{"compound": "1.56 at.% Tl-substituted Ge (Fd-3m, impurity density 6.8×10²⁰ cm⁻³)", "system": "periodic arrangement of neutral dopant atoms, undoped bulk r2SCAN cell dimensions, without spin-orbit coupling, E_CBM evaluated at L", "method": "r²SCAN", "remark": "not checked against measurements", "energy of the Γ valley above the CBM (undoped) [eV]": -0.062, "doping-induced shift of the Γ valley relative to the conduction band edge [eV]": 0.003, "energy separation of the Δ valley at 0.81 ΓX from the conduction band edge in the undoped material [eV]": 0.346, "dopant-induced change in the offset from the band edge of the conduction valley at 0.81 of the Γ–X line [eV]": -0.003}
{"compound": "Ge (Fd-3m) with N on 0.781% of the Ge sites (3.4×10²⁰ cm⁻³)", "system": "periodic array of neutral dopants, at the undoped r2SCAN lattice, no spin-orbit coupling, conduction band edge taken at L", "method": "r²SCAN", "remark": "not checked against measurements", "energy of the Γ valley above the CBM (undoped) [eV]": -0.061, "doping-induced shift of the Γ valley relative to the conduction band edge [eV]": 0.110, "energy separation of the Δ valley at 0.81 ΓX from the conduction band edge in the undoped material [eV]": 0.345, "dopant-induced change in the offset from the band edge of the conduction valley at 0.81 of the Γ–X line [eV]": 0.020}
{"compound": "1.85 at.% Al-substituted Ge (Fd-3m, impurity density 8.1×10²⁰ cm⁻³)", "system": "periodic arrangement of neutral dopant atoms, undoped bulk r2SCAN cell dimensions, without spin-orbit coupling, E_CBM evaluated at L", "method": "LAK on r2SCAN geometries", "remark": "not checked against measurements", "energy of the Γ valley above the CBM (undoped) [eV]": 0.032, "doping-induced shift of the Γ valley relative to the conduction band edge [eV]": 0.014, "energy separation of the Δ valley at 0.81 ΓX from the conduction band edge in the undoped material [eV]": 0.300, "dopant-induced change in the offset from the band edge of the conduction valley at 0.81 of the Γ–X line [eV]": -0.017}
{"compound": "Si-doped Ge (Fd-3m, 3.12 at.% substitutional Si, 1.4×10²¹ cm⁻³)", "system": "periodic arrangement of neutral dopant atoms, undoped bulk r2SCAN cell dimensions, without spin-orbit coupling, E_CBM evaluated at L", "method": "HSE06 on r2SCAN geometries", "remark": "not checked against measurements", "energy of the Γ valley above the CBM (undoped) [eV]": -0.047, "doping-induced shift of the Γ valley relative to the conduction band edge [eV]": 0.035, "energy separation of the Δ valley at 0.81 ΓX from the conduction band edge in the undoped material [eV]": 0.323, "dopant-induced change in the offset from the band edge of the conduction valley at 0.81 of the Γ–X line [eV]": -0.024}
{"compound": "1.56 at.% Sn-substituted Ge (Fd-3m, impurity density 6.8×10²⁰ cm⁻³)", "system": "periodic arrangement of neutral dopant atoms, undoped bulk r2SCAN cell dimensions, without spin-orbit coupling, E_CBM evaluated at L", "method": "LAK on r2SCAN geometries", "remark": "not checked against measurements", "energy of the Γ valley above the CBM (undoped) [eV]": 0.032, "doping-induced shift of the Γ valley relative to the conduction band edge [eV]": 0.010, "energy separation of the Δ valley at 0.81 ΓX from the conduction band edge in the undoped material [eV]": 0.301, "dopant-induced change in the offset from the band edge of the conduction valley at 0.81 of the Γ–X line [eV]": -0.017}
{"compound": "0.781 at.% Si-substituted Ge (Fd-3m, impurity density 3.4×10²⁰ cm⁻³)", "system": "periodic arrangement of neutral dopant atoms, undoped bulk r2SCAN cell dimensions, without spin-orbit coupling, E_CBM evaluated at L", "method": "r²SCAN", "remark": "not checked against measurements", "energy of the Γ valley above the CBM (undoped) [eV]": -0.062, "doping-induced shift of the Γ valley relative to the conduction band edge [eV]": 0.010, "energy separation of the Δ valley at 0.81 ΓX from the conduction band edge in the undoped material [eV]": 0.346, "dopant-induced change in the offset from the band edge of the conduction valley at 0.81 of the Γ–X line [eV]": -0.006}
{"compound": "Ge (Fd-3m) with B on 1.85% of the Ge sites (8.1×10²⁰ cm⁻³)", "system": "periodic array of neutral dopants, at the undoped r2SCAN lattice, no spin-orbit coupling, conduction band edge taken at L", "method": "TASK on r2SCAN geometries", "remark": "not checked against measurements", "energy of the Γ valley above the CBM (undoped) [eV]": -0.077, "doping-induced shift of the Γ valley relative to the conduction band edge [eV]": -0.004, "energy separation of the Δ valley at 0.81 ΓX from the conduction band edge in the undoped material [eV]": 0.439, "dopant-induced change in the offset from the band edge of the conduction valley at 0.81 of the Γ–X line [eV]": 0.006}